zinc-blende InAs (F-43m), Pb on In's site, charge +1, no free-carrier scattering, 1e20 defects/cm³ by r²SCAN + T-matrix and Boltzmann transport (remark: this method missed its lab check on dopants that give free carriers; the defect's scattering is probably a little low; the host's gap nearly or wholly closes in this functional) => loss of lattice thermal conductivity (LTC) at 300 K 31 %, increase in thermal resistivity at 300 K 18 m K/kW
zinc blende GaAs, point defect Cr$_{\mathrm{Ga}}$, neutral, 3 unpaired electrons, 1e20 defects/cm³ by HSE06 (partly with r²SCAN force constants) + T-matrix and Boltzmann transport (remark: the same calculation in r2SCAN missed its lab check; leaves out scattering by the defect's spin or reorientation; rough, as its electronic state depends on the k-points; rough, as an atom is too loosely held to be harmonic) => loss of lattice thermal conductivity (LTC) at 300 K 64 %, increase in thermal resistivity at 300 K 39 m K/kW
wurtzite AlN (P63mc), interstitial Co, charge +1, 2 unpaired electrons, no free-carrier scattering, 1e20 defects/cm³, averaged over directions by r²SCAN + T-matrix and Boltzmann transport (remark: this method missed its lab check on dopants that give free carriers; the defect's scattering is probably a little low; leaves out scattering by the defect's spin or reorientation) => loss of lattice thermal conductivity (LTC) at 300 K 55 %, increase in thermal resistivity at 300 K 3.5 m K/kW
alpha-Ga$_2$O$_3$, point defect Ni$_{\mathrm{i}}$, charge +2, 2 unpaired electrons, no free-carrier scattering, 1e20 defects/cm³, averaged over directions by r²SCAN + T-matrix and Boltzmann transport (remark: this method missed its lab check on dopants that give free carriers; the defect's scattering is probably a little low; leaves out scattering by the defect's spin or reorientation) => loss of lattice thermal conductivity (LTC) at 300 K 18 %, increase in thermal resistivity at 300 K 13 m K/kW